When an unsupported 8-cation-layer (001) slab cleaved from ferroelectric o-Hf$_{0.5}$Zr$_{0.5}$O$_{2}$ (Pca21) (polar axis c, Hf and Zr in alternate planes, with 2 H2O taken up on each face per 26 Å² cell, faces named by its polarization as cut) is calculated with PBEsol on r²SCAN+rVV10 geometries (remark: the same calculation in r2SCAN+rVV10 missed its lab check; the film left that phase as it relaxed, and what it became depends on the search; rough, as the bare film leaves this phase), the adsorption energy per H$_{2}$O relative to the bare film (negative if favorable) is -1.366 eV.

When the homogeneous gas-phase silylation step Co(CH$_{2}$CHCH$_{2}$)(CO)$_{3}$ + Si$_{2}$Cl$_{6}$ → Co(SiCl$_{3}$)(CO)$_{3}$ + SiCl$_{3}$CH$_{2}$CHCH$_{2}$ is calculated with ωB97M-V//ωB97X-D3(BJ), the Eckart κ(T) for the highest transition state at T = 100 °C is 1, the Eckart κ(T) for the highest transition state at T = 200 °C is 1, the Eckart κ(T) for the highest transition state at T = 300 °C is 1 and the Eckart κ(T) for the highest transition state at T = 400 °C is 1.

When the reaction SnH3* → SnH2* + H* (decomposition of an adsorbed fragment; the group's H moves to a surface Si atom that is three or more bonds from its site, and its Sn atom bonds to a surface Si atom that is two bonds from its site) at the two atoms of one dimer (Si-SnH3 and Si-H) on otherwise uncovered Si$_{0.5}$Ge$_{0.5}$(001)-2×1, commensurate with the silicon lattice at −2.0% strain (2.36 nm² cell) is calculated with r²SCAN+rVV10 (remark: a state with two lone dangling bonds may have a lower, spin-polarized form; one random arrangement of the alloy), the length of the newly formed H-Si bond in the product is 1.49 Å and the length of the newly formed Sn-Si bond in the product is 2.64 Å.

When Al on Si's site next to Cl on C's site in 4H-SiC [P63mc] (4H polytype, charge -1, spin 1/2, on the hexagonal site of C and the quasi-cubic site of Si, about C1 symmetry, nucleus: Cl with 2 Si at 2.17 to 2.47 Å and 1 Al at 2.25 Å, part of the defect, 2.47 Å from the atom with the most spin) is calculated with r²SCAN on HSE06 geometries (remark: the isotropic part lacks core polarization; in a test radical the isotropic part was over 25% off the all-electron value), the ³⁵Cl isotropic hyperfine coupling constant is 38.4 MHz and the anisotropic ³⁵Cl hyperfine parameter b (A∥ = a + 2b) is 2.14 MHz.

We ran PBEsol on HSE06 geometries on the H-C pair (H$_{i}$–C$_{O}$) in bixbyite In$_{2}$O$_{3}$ (charge 0, spin 1/2, about C1 symmetry, nucleus: C with 1 H at 1.10 Å and 4 In at 2.16 to 2.48 Å, part of the defect and with the most spin) (remark: this charge is never the stable one) and found that its A$_{iso}$(¹³C) is 55.8 MHz, its ¹³C anisotropic hyperfine parameter b (A∥ = a + 2b) is 52.0 MHz and its Voronoi atomic spin population ρ is 0.571 electrons.

When randomly placed Zr atoms on Si sites in NiSi [Pnma] (6.2 per 100 lattice sites, or 12% of the Si sites) is calculated with DFT-PBEsol (remark: many defects may have changed form on relaxing; a cell changed shape, which a film might not allow), the ρ is 6.40 g/cc and the ΔV/V$_{0}$ vs. the defect-free crystal with equal site count (uncertainty ≥ 0.5 percentage points) is 3.8 %.

We ran DD-PBE0 on HSE06 geometries on the N-N pair (N$_{O}$–N$_{O}$) in α-quartz GeO$_{2}$ [P3$_{1}$21] (charge +1, spin 1/2, about C1 symmetry, nucleus: O with 2 Ge at 1.73 to 1.75 Å, 2.72 Å from the atom with the most spin) and found that its ¹⁷O isotropic hyperfine coupling constant is -18.9 MHz, its ¹⁷O anisotropic HFCC A$_{aniso}$ (A∥ = A$_{iso}$ + 2A_aniso) is -1.93 MHz, its oxygen-17 quadrupole coupling constant (QCC) is -7.65 MHz and its Voronoi atomic spin population ρ is 0.012 electrons.

We ran r²SCAN+rVV10//rev-vdW-DF2 on the reaction H$_{2}$O* → OH* + H* on Mo(110) with 1.1 toluene per nm² preadsorbed (1.75 nm² cell) (remark: the same calculation in rev-vdW-DF2 missed its lab check on clean surfaces' barriers) and found that its E$_{TS}$ − E$_{IS}$, with the adsorbed reactant as initial state is 0.38 eV and its reverse reaction barrier with respect to separately adsorbed products is 1.98 eV.